Simulation summary

Crystal, Case, Functional, Remark, Nearest-neighbor P–Be distance [Å], P–Be stretching force constant for the nearest Be atom [eV/Å²], Interatomic distance r_P–Be (2nd nearest Be) [Å], P–Be stretching force constant for the 2nd nearest Be atom [eV/Å²], P–Be distance (3rd nearest Be atom) [Å], k_stretch(P–Be) for the 3rd nearest Be [eV/Å²]
bromellite (BeO), "P_O defect, neutral charge state with 1 unpaired electron", HSE06, "its small supercell probably lowers the symmetry; from a small supercell, whose images affect the defect strongly", 1.91, 14.9, 1.94, 13.1, 1.95, 9.3